Simulation summary

- AlScTeS2 [C2/m, monoclinic]: HSE06+D3 formation energy -1.41 eV per atom
- Hg2Ba9Se9 [I4/mmm, tetragonal]: r2SCAN+rVV10 formation energy -2.12 eV per atom
- Hg3Ga2S6 [P21]: r2SCAN meta-GGA formation energy -0.49 eV per atom
- Bi4Sr9O3 [I4mm, tetragonal]: r2SCAN meta-GGA formation energy -1.84 eV per atom
- ThY2CaTe6 [P-31m, trigonal]: r2SCAN+rVV10 formation energy -1.60 eV per atom
- CaMg2B30C6N24 [P-3]: r2SCAN meta-GGA formation energy -1.04 eV per atom
- sulvanite-type copper tantalum selenide: r2SCAN meta-GGA formation energy -0.60 eV per atom
- Li6TeS2 [Immm, orthorhombic]: HSE06 hybrid DFT formation energy -1.33 eV per atom
- Ta2O5 (tantalum pentoxide) [C2/m, monoclinic]: r2SCAN+rVV10 formation energy -3.02 eV per atom [measured: Ta2O5 (β, orthorhombic): formation enthalpy = -2045.3 kJ/mol]
- Li3Cu(SO4)2·2H2O [P1, triclinic]: r2SCAN meta-GGA formation energy -1.55 eV per atom
- AgBi8Sc7(BO3)16 [P1]: r2SCANh formation energy -2.50 eV per atom
- KAlAs2S5 [P1]: r2SCAN meta-GGA formation energy -0.76 eV per atom
- Al2Mg3Li2Te2Se5 [P-3m1, trigonal]: r2SCAN+rVV10 formation energy -1.14 eV per atom
- TiZn7Mg24S32 [Pm-3m, cubic]: DFT (PBEsol) formation energy -1.26 eV per atom
- TcZn3In8Sn4Sb16 [P-4m2]: r2SCAN+rVV10 formation energy -0.06 eV per atom
- TaCoSr2O6 [P-62c, hexagonal]: r2SCAN meta-GGA formation energy -2.84 eV per atom
- InBe8Zn3Te12 [P1, triclinic]: r2SCANh formation energy -0.47 eV per atom
- Sn3Pt4Zr3Y2K2Te4 [I-4m2, tetragonal]: r2SCAN+rVV10 formation energy -1.22 eV per atom
- NaCuO2 (sodium cuprate(III)) [Cmcm, orthorhombic]: r2SCAN+U+rVV10 formation energy -1.11 eV per atom
- Ba3ScHfZrO8F [Imma]: HSE06 hybrid DFT formation energy -3.50 eV per atom
- Ru4Ti3ScLa8O24 [P-1, triclinic]: r2SCAN meta-GGA formation energy -3.07 eV per atom
- ZnSrAsF [R-3m, rhombohedral]: r2SCAN+rVV10 formation energy -2.09 eV per atom
- ZnFe9 [R-3m, rhombohedral]: r2SCAN meta-GGA formation energy 0.01 eV per atom
- Mo3GaKO8 [P6_3mc, hexagonal]: r2SCAN meta-GGA formation energy -1.97 eV per atom
- W2Ti3C4N [P6_3mc, hexagonal]: r2SCAN meta-GGA formation energy -0.87 eV per atom
- RuTiTe [F-43m, cubic]: r2SCAN meta-GGA formation energy -0.69 eV per atom
- aeschynite-type calcium metatantalate: HSE06 hybrid DFT formation energy -3.12 eV per atom
- Ge4Se [Cmcm, orthorhombic]: r2SCAN+rVV10 formation energy -0.06 eV per atom
- RhAgTe4 [Cmcm, orthorhombic]: r2SCAN+rVV10 formation energy -0.05 eV per atom
- Ga2Zr [Imma, orthorhombic]: r2SCAN meta-GGA formation energy -0.64 eV per atom
- Na2Si4O9 (sodium tetrasilicate) [Ccc2, orthorhombic]: r2SCAN+rVV10 formation energy -2.86 eV per atom
- Ge3Se5F2 [C222_1, orthorhombic]: HSE06+D3 formation energy -0.82 eV per atom